Simulation summary

| formula | symmetry | method | result |
|---|---|---|---|
| CePm3Rb4S8 | R-3m | r2SCAN+rVV10 | distance to the next valence band of its spin 1.96 eV; distance to the valence top of the other spin 1.94 eV |
| Ac3K3S8U | R-3m | r2SCAN+rVV10 | distance to the next valence band of its spin 0.06 eV |